DFT results

Calculations on the reaction HCOOH* → CHOH* + O* on Ru(0001) precovered with 3.1 Me-amd per nm² (1.59 nm² cell, Me-amd: N,N'-dimethylacetamidinate) with rev-vdW-DF2 yield a dTS(O-C), breaking bond of 1.95 Å, a magnitude of the imaginary frequency at the transition state in the rigid-slab approximation of 434 cm⁻¹, a transition-state net Bader charge of the adsorbate of -0.90 e and a ZPE difference between transition state and initial state of -0.05 eV.